First-principles data

Crystal	Symmetry	System	Functional	Remark	Result
ordered W0.25Mo0.75C (1 0 0) surface	Pmn21, orthorhombic	7.2-Å-thick slab	DFT (PBEsol)	-	surface energy per unit area 3.8 J/m²
V2Ru3Ge2 (11-20) surface	R3m, rhombohedral	6.2-Å-thick slab	DFT (PBEsol)	-	work function 4.6 eV
InGa5P4As2	C222, orthorhombic	Se dopant on an As site (Se_As), 1 of 4 replaced	DFT (r2SCAN)	doubtful	substitution energy E_sub 0.7 eV
PdAg2F5	C2/c, monoclinic	-	DFT (PBEsol)	-	minimum distance between any two atoms 1.957 angstrom